DFT results

Within r2SCAN, NaBrF6 (R-3) is found to have a hole eff. mass (ab plane) of 45 m_e and a hole effective mass along the c axis of 12 m_e.
SrCdCl4 (I41/a, #88) was studied in r²SCAN+rVV10, where its hole eff. mass (ab plane) equals 4.4 m_e and its hole effective mass along the c axis equals 13 m_e.
HgNiF6 (R-3, #148) was studied in r²SCAN+U, where its hole eff. mass (ab plane) equals 4.5 m_e and its hole effective mass along the c axis equals 7.5 m_e.
Within r²SCAN+U+rVV10, BaPb2MnCl8 (P2/m) is found to have an effective mass of holes at an angle of 11° to [101] of 0.98 m_e, an effective mass of holes at an angle of 10° to [10−1] of 3.3 m_e and a hole effective mass along b of 4.1 m_e.
Within r²SCAN+U, HoFeTeO6 (P-31c, #163) is found to have a hole eff. mass (ab plane) of 7.0 m_e and a hole effective mass along the c axis of 16 m_e.
Al2TiI6Br2 (C2/m, #12) was studied in r²SCAN+U+rVV10, where its mh at 3° to [001] equals 31 m_e.
rubidium hexacyanocobaltate(III) (P21/c, #14) was studied in r2SCAN, where its hole effective mass along b equals 17 m_e, its mh at 10° to [001] equals 20 m_e and its hole effective mass mh* at 10° from the (100) normal equals 40 m_e.
Within r2SCAN, indium sulfide (R-3, #148) is found to have a hole eff. mass (ab plane) of 0.78 m_e and a hole effective mass along the c axis of 2.9 m_e.
Ca9B2C4Cl8 (Cmcm, #63) was studied in r2SCAN, where its mh* along a equals 4.1 m_e, its hole effective mass along b equals 11 m_e and its hole effective mass along the c axis equals 15 m_e.
Within r²SCAN+rVV10, BaMgS2 (Pmmn, #59) is found to have a hole effective mass along b of 0.57 m_e, a mh* along a of 1.0 m_e and a hole effective mass along the c axis of 1.2 m_e.
K2RhAgH6 (P-3m1, #164) was studied in r2SCAN, where its hole eff. mass (ab plane) equals 4.0 m_e and its hole effective mass along the c axis equals 0.76 m_e.
Within r²SCAN+rVV10, C32H32N2O4Zn (C2, #5) is found to have a mh* (4° from c*) of 8.8 m_e and a hole effective mass along b of 11 m_e.
Cs3DyY2S6 (C2/m, #12) was studied in r²SCAN+rVV10, where its mh* along a equals 0.73 m_e, its hole effective mass along b equals 0.73 m_e and its effective mass of holes along c* equals 4.7 m_e.
Within r2SCAN, NaCa4F10 (C2/m, #12) is found to have an effective mass of holes at an angle of 29° to [10−1] of 1.1 m_e, a hole effective mass along b of 7.4 m_e and an effective mass of holes at an angle of 15° to [101] of 9.7 m_e.
Within r²SCAN+rVV10, C12H16CoN6O2S2 (P-1) is found to have a hole eff. mass (6° from a) of 8.4 m_e and a hole effective mass at 8° from the normal to the ac plane of 43 m_e.
Within r²SCAN+rVV10, C18H8O2S2 (P21/c, #14) is found to have a mh* along a of 1.1 m_e and a hole effective mass along b of 1.1 m_e.
Within r²SCAN+rVV10, BaAg2NpBr8 (P-1) is found to have a mh at 6° to [001] of 2.3 m_e, a hole effective mass at 5° from the normal to the ac plane of 3.7 m_e and a hole eff. mass (3° from a) of 21 m_e.
Within r²SCAN+rVV10, C14H7N3O6 (P2/c, #13) is found to have a hole eff. mass (4° from a) of 1.4 m_e and a mh* (4° from c*) of 7.9 m_e.
BaAc2MnS5 (I4/mcm, #140) was studied in r²SCAN+rVV10, where its hole eff. mass (ab plane) equals 3.9 m_e and its hole effective mass along the c axis equals 1.7 m_e.
Mn2AtCl3 (P-3m1, #164) was studied in r²SCAN+U+rVV10, where its hole eff. mass (ab plane) equals 1.1 m_e.
Within r²SCAN+U, MnGeF6 (P21/c, #14) is found to have a hole effective mass along b of 2.4 m_e and a mh* along a of 4.0 m_e.
Within r2SCAN, RhV3O9 (C2/c, #15) is found to have a hole effective mass mh* at 6° from the (100) normal of 1.4 m_e, a hole effective mass along b of 5.2 m_e and a mh at 6° to [001] of 16 m_e.
barium arsenide (R-3c, #167) was studied in r²SCAN+rVV10, where its hole eff. mass (ab plane) equals 1.8 m_e and its hole effective mass along the c axis equals 2.0 m_e.
CaBiTaO5 (Pbca, #61) was studied in r2SCAN, where its mh* along a equals 2.9 m_e, its hole effective mass along b equals 7.7 m_e and its hole effective mass along the c axis equals 12 m_e.